[rVV10] Mo2TiWTe8 in P-6m2, hexagonal, Sb-for-Te substitution (site 1 of 4), 1 out of 24: near-Fermi-level density of states (DOS, window half-width ≈ 0.4 eV) = 0.403 states/eV per atom